First-principles data

At the PBEsol level, La on In's site in bixbyite In2O3 (Ia-3) (C2-symmetric In site, charge +2) (remark: rough, as an atom is too loosely held to be harmonic) shows an on-site force constant of La along the softest direction of 13.5 eV/Å², a middle eigenvalue of the on-site force-constant matrix of La of 16.5 eV/Å² and a La self-force constant along the stiffest principal axis of 22.0 eV/Å².